Relaxed structures from a DFT study of N on O's site near the interface of amorphous Al2O3 on amorphous In3GaZn2O8

They can include metastable forms and reference structures, such as a clean host or a free molecule. Learned potentials proposed many of the starting structures, and made any amorphous part.

A periodic cell (Al52Ga10In30NO157Zn20, charge +3), relaxed in r2SCAN:
270
Lattice="11 0 0 0 11 0 0 0 26.1985" pbc="T T T"
O 0.337 10.048 0.223
O 7.537 9.462 0.269
In 8.23 3.517 0.439
In 2.558 3.754 0.649
O 5.519 7.131 0.594
Zn 6.95 0.234 0.843
Zn 3.589 0.351 0.807
O 9.224 5.192 0.999
Ga 5.724 5.257 1.057
In 3.466 7.449 1.121
In 9.399 9.105 1.096
O 5.983 3.199 1.172
O 1.323 7.718 1.171
O 3.849 5.216 1.436
In 0.098 6.016 1.427
Zn 0.057 2.451 1.626
O 9.194 2.249 1.741
O 3.272 9.668 1.744
O 3.288 2.055 1.927
Zn 1.341 9.711 1.968
O 1.034 4.017 2.28
O 9.459 7.494 2.422
O 5.84 0.123 2.451
O 0.864 0.816 2.558
O 8.851 10.538 2.574
Zn 8.463 5.746 2.704
In 5.327 2.13 2.807
O 6.534 5.643 2.751
O 3.97 7.268 3.185
Zn 4.119 5.194 3.426
Ga 10.328 0.133 3.49
Ga 2.328 1.561 3.479
Zn 8.883 2.761 3.557
O 0.237 9.467 3.632
In 4.304 9.485 3.564
O 0.586 6.543 3.652
O 7.175 1.988 3.945
O 9.453 4.541 4.023
Ga 10.207 7.763 4.129
In 7.271 10.724 4.146
O 4.697 3.531 4.225
O 6.172 8.948 4.197
O 3.526 0.385 4.283
In 0.649 4.472 4.336
Zn 2.338 7.147 4.3
In 6.411 6.919 4.537
O 10.072 1.528 4.626
O 2.659 5.315 4.846
O 1.764 2.601 4.904
O 8.546 7.164 5.027
O 2.985 8.739 5.234
Zn 1.212 9.516 5.338
In 6.323 2.899 5.619
O 6.847 5.014 5.65
O 8.823 10.203 5.599
O 10.859 8.152 5.92
Zn 4.276 0.532 6.048
O 6.302 0.508 5.967
In 8.954 5.067 6.046
In 3.157 3.879 6.16
O 5.245 7.045 6.312
O 0.103 4.844 6.357
In 9.172 1.083 6.472
Zn 1.178 1.594 6.515
O 4.527 2.395 6.632
O 8.165 2.99 6.743
In 8.865 8.454 6.833
O 1.319 10.676 6.826
Zn 0.4 6.606 7.046
In 3.906 8.319 7.136
Zn 5.873 5.517 7.261
O 10.664 1.794 7.664
O 9.376 6.501 7.656
O 4.275 10.382 7.689
O 2.134 2.836 7.762
O 1.809 7.806 7.881
O 4.183 4.76 8.035
In 6.422 10.811 7.968
O 7.203 8.836 8.062
Ga 0.975 9.527 8.18
O 8.327 0.619 8.374
In 4.006 2.612 8.702
In 7.741 2.818 8.816
O 10.23 9.278 8.818
O 5.896 1.721 8.91
O 6.869 4.864 8.863
In 0.382 3.075 9.074
Zn 8.648 5.677 9.232
O 4.379 8.093 9.291
O 9.45 3.914 9.714
Zn 2.343 7.496 9.773
O 1.857 9.787 9.812
In 4.921 5.324 9.938
In 3.946 10.193 9.885
In 6.611 8.289 9.974
In 9.361 0.163 10.089
Ga 10.213 8.133 10.333
O 6.023 10.327 10.285
O 3.225 1.268 10.359
O 1.848 3.777 10.383
O 8.566 7.279 10.412
O 10.884 1.49 10.546
O 0.587 6.976 10.62
Zn 1.444 0.449 10.731
O 4.779 3.392 10.67
O 7.936 1.715 10.795
Zn 5.974 1.577 10.904
O 3.248 6.277 11.026
O 6.085 6.557 11.115
Ga 3.184 2.885 11.454
O 9.911 9.614 11.504
In 9.086 3.075 11.775
In 1.451 5.329 11.772
O 3.75 9.53 12.024
Zn 7.915 6.511 12.13
In 4.504 7.527 12.211
O 10.932 3.737 12.46
O 6.272 8.61 12.616
O 1.626 0.694 12.721
O 5.262 1.299 12.696
O 8.035 4.664 12.652
Zn 5.605 10.412 12.759
O 2.798 3.935 12.889
O 9.737 1.459 13.249
Ga 0.472 2.005 13.17
Ga 9.912 9.121 13.283
O 8.733 7.694 13.498
In 2.417 9.851 13.509
O 0.635 5.867 13.707
O 0.684 8.665 13.831
Zn 3.952 4.954 14.031
O 3.669 6.941 13.959
Al 10.885 4.366 14.148
Ga 5.751 2.191 14.211
O 5.639 4.044 14.165
Al 7.499 4.288 14.299
N 2.68 0.84 14.628
O 7.564 2.509 14.568
In 7.041 8.423 14.557
O 6.363 10.408 14.649
O 0.813 2.987 14.721
Al 0.728 7.171 14.835
O 9.522 10.037 14.866
O 9.421 4.548 15.073
In 9.034 1.142 15.198
O 7.274 5.736 15.395
O 2.935 9.123 15.464
O 1.892 0.774 15.685
O 10.227 7.272 15.834
Al 3.641 7.426 15.769
O 5.177 1.546 15.926
Al 8.956 6.008 16.03
O 1.903 6.694 16.019
O 5.568 7.61 15.955
O 4.046 5.617 16.096
Al 6.136 0.051 16.246
Al 9.731 8.953 16.26
O 2.906 3.329 16.431
Al 5.767 5.77 16.45
Al 1.172 2.61 16.462
Al 1.94 10.096 16.464
O 8.073 8.398 16.584
O 10.384 2.002 16.654
Al 2.38 5.07 16.698
O 7.8 0.376 16.787
Al 4.508 2.817 17.025
O 0.306 9.65 16.99
O 0.597 4.287 17.06
O 5.771 4.074 17.254
O 5.503 9.809 17.334
Al 9.792 3.547 17.385
Al 6.534 8.241 17.474
O 8.881 5.126 17.577
O 3.669 7.846 17.797
O 8.107 2.825 17.875
O 6.587 6.379 17.985
O 2.773 10.52 17.969
Al 7.278 4.367 18.153
Al 7.908 1.164 18.361
O 1.404 2.232 18.395
O 2.46 5.326 18.442
Al 4.139 9.426 18.356
O 4.186 1.966 18.543
Al 0.594 9.56 18.772
Al 2.646 6.985 18.948
Al 2.609 1.071 18.985
Al 1.006 4.419 19.041
O 6.468 0.562 19.195
O 10.326 3.443 19.172
O 1.26 8.027 19.182
O 6.774 8.536 19.235
O 9.359 0.805 19.342
O 10.001 9.067 19.346
Al 10.915 1.744 19.445
O 10.956 5.777 19.453
O 0.877 0.098 19.571
Al 7.148 6.801 19.705
O 7.489 4.681 19.889
Al 9.375 5.016 19.98
Al 10.549 7.417 19.99
Al 5.112 1.508 20.055
O 8.842 6.787 20.091
O 4.471 9.371 20.127
Al 6.336 9.957 20.34
Al 9.39 10.351 20.364
O 3.392 6.777 20.524
O 3.344 0.863 20.564
O 1.816 4.229 20.793
O 5.882 6.346 20.86
O 5.929 2.792 21.014
O 7.903 10.215 21.149
O 0.515 1.867 21.155
Al 6.107 4.598 21.345
Al 4.786 7.701 21.335
O 5.547 0.32 21.429
Al 0.945 0.166 21.559
O 9.807 4.606 21.637
Al 2.901 5.443 21.571
O 2.034 9.78 21.576
Al 3.772 10.391 21.6
O 0.074 7.431 21.67
O 10.379 10.414 21.783
O 6.122 8.748 21.942
Al 1.349 3.072 22.069
O 4.322 4.545 22.161
Al 6.5 1.625 22.381
Al 1.652 8.136 22.417
Al 0.061 5.734 22.549
O 3.6 8.293 22.587
O 8.162 2.252 22.725
O 1.853 6.263 22.733
Al 7.466 9.543 22.728
O 7.154 4.834 22.836
O 2.744 2.435 23.007
Al 8.783 4.066 22.992
O 0.603 4.021 23.308
O 1.013 0.466 23.426
O 3.944 10.905 23.361
Al 4.122 3.415 23.524
O 8.912 8.864 23.502
Al 10.368 9.954 23.478
O 6.953 0.055 23.602
O 5.559 2.39 23.712
O 9.777 5.85 23.791
Al 2.638 0.903 23.918
O 0.704 8.804 23.878
O 4.965 6.413 23.994
Al 6.505 5.74 24.24
Al 4.11 7.879 24.225
Al 8.574 1.54 24.322
Al 5.365 10.784 24.424
Al 9.196 7.338 24.459
O 9.82 0.301 24.593
O 9.323 3.338 24.617
O 5.357 9.064 24.825
O 7.5 7.086 24.866
Al 0.054 3.838 24.965
O 3.977 3.389 25.306
O 2.773 8.005 25.343
Al 0.514 0.592 25.392
O 2.322 0.615 25.583
Al 5.665 2.592 25.609
O 6.543 4.576 25.571
Al 0.986 8.389 25.644
O 7.447 1.775 25.683
O 10.23 7.753 25.815
O 5.161 0.769 25.878
O 0.43 2.322 25.865
Al 6.518 8.196 25.858
O 1 4.949 25.954

A periodic cell (Al52Ga10In30NO157Zn20, charge +2, net moment 1 μB), relaxed in r2SCAN:
270
Lattice="11 0 0 0 11 0 0 0 26.1985" pbc="T T T"
O 0.344 10.061 0.21
O 7.541 9.475 0.251
In 8.235 3.531 0.429
In 2.56 3.754 0.645
O 5.527 7.146 0.604
Zn 6.971 0.247 0.846
Zn 3.603 0.349 0.799
O 9.222 5.205 1.001
Ga 5.726 5.266 1.061
In 3.464 7.453 1.113
In 9.398 9.108 1.09
O 5.984 3.201 1.165
O 1.317 7.726 1.162
O 3.85 5.22 1.429
In 0.098 6.019 1.429
Zn 0.054 2.446 1.618
O 9.189 2.253 1.726
O 3.273 9.67 1.738
O 3.291 2.054 1.916
Zn 1.34 9.717 1.963
O 1.03 4.013 2.269
O 5.844 0.124 2.439
O 9.446 7.503 2.421
O 0.861 0.811 2.546
O 8.841 10.543 2.556
Zn 8.456 5.751 2.712
In 5.329 2.132 2.805
O 6.526 5.644 2.759
O 3.944 7.265 3.177
Zn 4.114 5.195 3.426
Ga 10.321 0.124 3.479
Ga 2.33 1.557 3.467
Zn 8.868 2.754 3.546
O 0.569 6.534 3.638
O 0.231 9.464 3.626
In 4.284 9.469 3.572
O 7.164 1.984 3.95
O 9.439 4.532 4.017
Ga 10.19 7.757 4.132
In 7.255 10.712 4.148
O 4.697 3.532 4.217
O 6.154 8.932 4.2
O 3.526 0.381 4.272
In 0.64 4.459 4.328
Zn 2.316 7.141 4.3
O 10.053 1.517 4.604
In 6.404 6.903 4.571
O 2.652 5.31 4.841
O 1.762 2.599 4.88
O 8.533 7.149 5.028
O 2.962 8.732 5.229
Zn 1.191 9.511 5.35
In 6.306 2.888 5.635
O 8.814 10.179 5.583
O 6.83 5.009 5.683
O 10.843 8.137 5.913
Zn 4.27 0.527 6.046
O 6.3 0.501 5.968
In 8.943 5.035 6.053
In 3.147 3.891 6.176
O 0.094 4.846 6.334
O 5.206 7.001 6.323
In 9.151 1.066 6.454
Zn 1.172 1.595 6.494
O 4.504 2.391 6.63
O 8.145 2.977 6.741
O 1.262 10.67 6.841
In 8.855 8.439 6.854
Zn 0.381 6.592 7.049
In 3.891 8.297 7.14
Zn 5.856 5.496 7.316
O 10.634 1.881 7.566
O 4.264 10.346 7.645
O 2.113 2.852 7.729
O 9.357 6.468 7.656
O 1.801 7.785 7.862
In 6.401 10.798 7.982
O 4.175 4.744 8.094
O 7.179 8.807 8.07
Ga 0.95 9.498 8.188
O 8.327 0.586 8.355
In 3.975 2.598 8.719
In 7.761 2.787 8.832
O 10.195 9.203 8.786
O 5.912 1.738 8.884
O 6.853 4.827 8.911
In 0.375 3.05 9.058
Zn 8.642 5.633 9.241
O 4.351 8.1 9.318
O 9.457 3.88 9.712
Zn 2.314 7.445 9.759
O 1.798 9.732 9.829
In 3.914 10.165 9.863
In 4.918 5.2 10.049
In 6.59 8.268 10.002
In 9.288 0.079 10.093
O 3.242 1.164 10.145
O 6.011 10.322 10.239
Ga 10.205 8.061 10.312
O 10.803 1.421 10.431
O 1.867 3.628 10.401
O 8.54 7.238 10.406
Zn 1.42 0.491 10.619
O 0.56 6.875 10.556
O 4.7 3.264 10.74
O 7.931 1.664 10.828
Zn 5.96 1.577 10.896
O 3.234 6.251 11.012
O 6.056 6.526 11.155
O 9.881 9.547 11.478
Ga 3.105 2.645 11.582
In 9.213 2.945 11.782
In 1.483 5.222 11.755
Zn 7.91 6.406 12.102
O 3.679 9.585 12.063
In 4.446 7.57 12.175
O 2.015 1.117 12.447
O 10.997 3.681 12.486
O 8.105 4.577 12.625
O 6.229 8.656 12.561
O 5.218 1.307 12.711
Zn 5.541 10.429 12.784
O 2.866 3.947 12.888
O 9.894 1.397 13.261
Ga 9.872 9.056 13.259
Ga 0.656 1.921 13.422
O 8.679 7.64 13.467
In 2.275 10.003 13.461
O 0.628 5.885 13.65
O 0.663 8.638 13.721
O 3.717 6.95 13.944
Zn 4.004 4.968 14.005
Al 10.881 4.392 14.114
Ga 5.805 2.2 14.197
O 5.698 4.045 14.166
Al 7.564 4.273 14.288
O 7.629 2.476 14.525
In 7.025 8.426 14.511
O 6.365 10.41 14.644
N 1.196 0.446 14.799
O 0.886 3.145 14.801
Al 0.748 7.182 14.772
O 9.464 9.981 14.833
O 9.423 4.572 15.068
In 9.104 1.118 15.186
O 7.277 5.738 15.377
O 2.996 9.232 15.383
Al 3.66 7.486 15.72
O 10.252 7.277 15.78
O 1.808 0.934 15.943
O 5.208 1.572 15.912
O 5.59 7.642 15.937
Al 8.948 6.055 16.012
O 1.923 6.752 15.977
O 4.059 5.661 16.074
Al 6.158 0.073 16.235
Al 9.753 8.941 16.244
Al 5.774 5.788 16.427
Al 1.939 10.191 16.375
Al 1.183 2.671 16.517
O 2.928 3.382 16.473
O 8.104 8.347 16.581
O 10.376 2.063 16.665
Al 2.404 5.123 16.679
O 7.828 0.388 16.776
Al 4.522 2.833 17.014
O 0.324 9.642 16.954
O 0.6 4.341 17.11
O 5.769 4.1 17.254
O 5.52 9.837 17.331
Al 9.787 3.598 17.38
Al 6.548 8.257 17.457
O 8.879 5.174 17.569
O 3.687 7.872 17.768
O 8.096 2.866 17.871
O 6.58 6.396 17.978
O 2.732 10.499 17.98
Al 7.275 4.412 18.145
Al 7.926 1.2 18.341
Al 4.136 9.454 18.328
O 2.481 5.367 18.43
O 4.193 1.952 18.518
O 1.417 2.321 18.465
Al 0.655 9.597 18.725
Al 2.669 7.019 18.929
Al 2.598 1.086 18.975
Al 1.028 4.439 19.022
O 6.489 0.592 19.182
O 10.302 3.485 19.181
O 1.288 8.058 19.185
O 6.789 8.556 19.221
O 9.365 0.842 19.34
O 10.047 9.103 19.317
Al 10.909 1.796 19.458
O 10.986 5.804 19.468
O 0.879 0.141 19.562
Al 7.165 6.823 19.693
O 7.494 4.724 19.885
Al 5.122 1.532 20.032
Al 9.395 5.049 19.969
Al 10.579 7.454 19.971
O 8.863 6.822 20.071
O 4.483 9.4 20.108
Al 6.353 9.987 20.31
Al 9.416 10.372 20.336
O 3.411 6.803 20.508
O 3.347 0.894 20.557
O 1.835 4.252 20.79
O 5.899 6.383 20.863
O 5.933 2.821 20.999
O 7.924 10.227 21.121
O 0.507 1.895 21.172
Al 6.118 4.63 21.334
Al 4.795 7.74 21.309
O 5.56 0.349 21.409
Al 0.954 0.192 21.546
O 9.81 4.638 21.633
Al 2.914 5.472 21.555
O 2.05 9.808 21.57
Al 3.787 10.427 21.578
O 0.079 7.466 21.664
O 10.39 10.434 21.77
O 6.125 8.785 21.933
Al 1.363 3.1 22.062
O 4.333 4.575 22.156
Al 6.504 1.655 22.364
Al 1.661 8.161 22.403
Al 0.065 5.763 22.533
O 3.608 8.299 22.579
O 8.167 2.276 22.714
O 1.858 6.287 22.716
Al 7.48 9.569 22.701
O 7.159 4.855 22.834
O 2.755 2.457 23.003
Al 8.791 4.091 22.985
O 0.612 4.047 23.302
O 3.961 10.925 23.345
O 1.027 0.481 23.421
Al 4.131 3.442 23.517
O 8.917 8.884 23.487
Al 10.377 9.97 23.462
O 6.964 0.075 23.586
O 5.568 2.414 23.702
O 9.783 5.875 23.783
Al 2.653 0.92 23.908
O 0.712 8.823 23.87
O 4.959 6.414 24.026
Al 6.508 5.752 24.242
Al 4.109 7.887 24.218
Al 8.578 1.554 24.307
Al 9.196 7.36 24.446
Al 5.378 10.792 24.411
O 9.827 0.318 24.577
O 9.331 3.356 24.608
O 5.355 9.074 24.819
O 7.501 7.103 24.858
Al 0.064 3.851 24.955
O 3.983 3.4 25.3
O 2.774 8.017 25.337
Al 0.527 0.602 25.375
O 2.337 0.627 25.574
Al 5.668 2.598 25.604
O 6.554 4.593 25.575
Al 0.986 8.404 25.636
O 7.453 1.788 25.671
O 10.227 7.772 25.803
O 5.17 0.777 25.864
O 0.44 2.333 25.855
Al 6.516 8.208 25.852
O 1.004 4.96 25.952

A periodic cell (Al52Ga10In30NO157Zn20, charge +4, net moment 1 μB), relaxed in r2SCAN:
270
Lattice="11 0 0 0 11 0 0 0 26.1985" pbc="T T T"
O 0.322 10.055 0.232
O 7.528 9.467 0.308
In 8.23 3.534 0.405
O 5.43 7.107 0.403
In 2.535 3.75 0.632
Zn 6.931 0.25 0.823
Zn 3.589 0.352 0.789
O 9.177 5.223 0.968
Ga 5.694 5.273 1.005
In 3.436 7.448 1.12
In 9.407 9.125 1.088
O 6.011 3.252 1.151
O 1.309 7.729 1.166
O 3.829 5.219 1.423
In 0.066 6.031 1.404
Zn 0.052 2.446 1.615
O 9.191 2.254 1.705
O 3.274 9.668 1.729
O 3.3 2.062 1.919
Zn 1.344 9.726 1.959
O 1.023 4.011 2.267
O 5.835 0.132 2.448
O 9.46 7.503 2.405
O 0.871 0.818 2.548
O 8.859 10.547 2.578
O 6.502 5.719 2.694
Zn 8.437 5.767 2.683
In 5.339 2.152 2.77
O 3.988 7.278 3.167
Zn 4.126 5.199 3.401
Ga 10.338 0.137 3.485
Ga 2.335 1.562 3.464
Zn 8.891 2.767 3.518
In 4.305 9.495 3.545
O 0.585 6.543 3.629
O 0.245 9.472 3.628
O 7.181 1.997 3.91
O 9.442 4.553 3.982
Ga 10.215 7.769 4.103
In 7.277 10.733 4.121
O 4.708 3.539 4.208
O 6.158 8.968 4.232
O 3.51 0.372 4.279
In 0.647 4.472 4.309
Zn 2.334 7.148 4.26
In 6.392 6.927 4.524
O 10.082 1.546 4.606
O 2.663 5.321 4.822
O 1.772 2.597 4.896
O 8.537 7.163 4.992
O 2.971 8.727 5.213
Zn 1.211 9.524 5.34
In 6.342 2.894 5.588
O 6.851 5.009 5.641
O 8.835 10.21 5.576
O 10.854 8.152 5.905
Zn 4.31 0.51 6.011
O 6.339 0.536 5.961
In 8.958 5.076 6.003
In 3.172 3.87 6.108
O 0.091 4.85 6.321
O 5.232 6.997 6.299
In 9.192 1.083 6.444
Zn 1.197 1.595 6.515
O 4.537 2.381 6.597
O 8.19 2.993 6.714
In 8.858 8.445 6.775
O 1.317 10.668 6.843
Zn 0.399 6.601 7.021
In 3.882 8.272 7.092
Zn 5.884 5.488 7.264
O 9.365 6.508 7.626
O 4.321 10.328 7.626
O 10.675 1.779 7.665
O 2.138 2.897 7.74
O 1.786 7.793 7.886
In 6.44 10.803 7.949
O 7.203 8.819 8.007
O 4.216 4.73 8.064
Ga 0.954 9.515 8.192
O 8.338 0.616 8.356
In 4.05 2.591 8.639
In 7.793 2.804 8.769
O 5.958 1.726 8.931
O 6.88 4.846 8.902
O 10.21 9.267 8.859
In 0.44 3.035 9.069
Zn 8.649 5.702 9.197
O 4.356 8.022 9.245
O 9.51 3.951 9.656
Zn 2.341 7.494 9.785
O 1.812 9.753 9.835
In 3.916 10.159 9.782
In 6.584 8.186 9.865
In 9.402 0.113 10.032
O 3.247 1.194 10.033
In 4.914 5.269 9.975
O 6.013 10.196 10.276
O 8.556 7.248 10.443
Ga 10.207 8.117 10.375
O 10.864 1.454 10.546
O 1.779 3.711 10.54
O 4.729 3.342 10.733
O 0.593 6.962 10.656
Zn 1.47 0.453 10.767
O 8.016 1.729 10.834
Zn 6.042 1.747 10.921
O 3.257 6.24 11.06
O 6.078 6.537 11.157
Ga 3.165 2.639 11.422
In 9.177 3.182 11.622
O 9.884 9.595 11.558
In 1.492 5.354 11.826
O 3.697 9.518 11.924
Zn 7.884 6.489 12.186
In 4.506 7.476 12.256
O 2.257 1.244 12.426
Zn 5.587 10.355 12.374
O 5.409 1.2 12.648
O 10.849 3.474 12.709
O 8.183 4.651 12.762
O 6.185 8.612 12.754
O 2.787 3.809 12.976
Ga 1.339 2.487 13.343
Ga 9.872 9.021 13.316
O 8.64 7.667 13.556
In 2.484 9.441 13.555
O 0.502 5.812 13.672
O 0.611 8.549 13.817
O 3.347 7.45 13.917
O 0.161 0.841 14.116
O 5.818 3.625 14.242
Ga 6.114 1.73 14.262
Al 10.741 4.356 14.255
O 7.969 2.284 14.354
Al 7.583 4.128 14.373
Zn 4.002 4.198 14.412
In 7.045 8.622 14.613
N 1.101 0.193 14.675
Al 0.707 7.088 14.842
O 6.53 10.679 14.751
O 0.961 3.289 14.925
O 9.408 9.926 14.921
O 9.389 4.482 15.332
O 7.22 5.602 15.421
In 9.182 1.002 15.455
O 3.001 9.302 15.589
O 1.756 0.913 15.812
Al 3.619 7.519 15.764
O 4.052 5.627 15.859
O 10.236 7.213 15.854
O 5.569 7.614 15.918
O 1.915 6.727 16.029
O 5.361 1.555 16.073
Al 8.817 6.123 16.139
Al 9.757 8.874 16.343
O 3.024 3.36 16.424
Al 5.734 5.77 16.445
Al 6.246 0.071 16.453
Al 1.884 10.254 16.474
Al 1.223 2.639 16.591
O 8.092 8.183 16.607
O 10.43 2.083 16.726
Al 2.397 5.12 16.723
O 7.941 0.262 16.982
O 0.293 9.639 17.023
Al 4.571 2.772 17.12
O 0.676 4.346 17.161
Al 9.787 3.665 17.339
O 5.705 4.122 17.33
O 5.521 9.761 17.324
Al 6.492 8.187 17.502
O 8.86 5.215 17.683
O 8.082 2.861 17.777
O 3.736 7.82 17.804
O 6.541 6.369 18.008
O 2.688 10.507 18.038
Al 7.257 4.397 18.176
Al 4.112 9.454 18.326
Al 7.918 1.248 18.459
O 1.439 2.299 18.468
O 2.555 5.365 18.47
O 4.143 1.927 18.6
Al 0.702 9.568 18.808
Al 2.571 1.062 19.078
Al 1.053 4.46 19.06
Al 2.779 7.005 19.062
O 6.434 0.623 19.16
O 10.303 3.492 19.154
O 1.358 8.031 19.248
O 6.778 8.534 19.232
O 10.072 9.081 19.348
O 9.349 0.876 19.418
Al 10.894 1.814 19.472
O 10.998 5.805 19.484
O 0.847 0.154 19.584
Al 7.154 6.841 19.735
O 7.52 4.612 19.909
Al 9.395 5.027 19.958
Al 10.572 7.433 20.007
O 4.461 9.568 20.034
Al 5.069 1.469 20.107
O 8.852 6.796 20.083
Al 6.276 9.922 20.34
Al 9.396 10.358 20.347
O 3.293 0.882 20.672
O 3.516 6.759 20.65
O 1.836 4.233 20.808
O 5.981 6.283 20.919
O 5.91 2.779 21.024
O 7.889 10.183 21.092
O 0.473 1.903 21.185
Al 6.189 4.543 21.325
O 5.585 0.321 21.45
O 1.955 9.774 21.541
Al 0.917 0.197 21.555
O 9.822 4.627 21.631
Al 2.907 5.422 21.614
Al 3.727 10.287 21.601
O 0.048 7.448 21.699
Al 4.924 7.415 21.809
O 10.344 10.451 21.791
O 6.124 8.745 21.949
Al 1.337 3.088 22.081
O 4.329 4.539 22.237
Al 6.524 1.622 22.36
Al 1.627 8.158 22.412
Al 0.054 5.757 22.55
O 3.575 8.438 22.598
O 8.172 2.271 22.714
O 1.857 6.296 22.739
Al 7.488 9.564 22.696
O 7.172 4.815 22.843
O 2.702 2.419 23.029
Al 8.81 4.079 22.994
O 0.61 4.057 23.315
O 0.982 0.447 23.434
O 3.941 10.912 23.357
Al 4.11 3.343 23.515
O 8.916 8.884 23.502
Al 10.376 9.983 23.479
O 7.012 0.078 23.605
O 5.084 6.706 23.584
O 5.543 2.315 23.713
O 9.761 5.855 23.794
Al 2.613 0.871 23.905
O 0.697 8.816 23.888
Al 6.489 5.798 24.161
Al 4.098 8.051 24.243
Al 8.551 1.522 24.303
Al 9.191 7.354 24.446
Al 5.384 10.886 24.392
O 9.811 0.312 24.62
O 9.333 3.34 24.62
O 7.482 7.114 24.843
O 5.365 9.164 24.849
Al 0.056 3.851 24.962
O 3.966 3.393 25.295
O 2.767 8.001 25.342
Al 0.504 0.601 25.399
O 6.426 4.625 25.484
O 2.313 0.587 25.577
Al 5.661 2.626 25.596
Al 0.969 8.396 25.641
O 7.433 1.808 25.668
O 10.218 7.754 25.814
Al 6.517 8.238 25.838
O 5.168 0.806 25.895
O 0.47 2.342 25.862
O 0.986 4.973 25.955
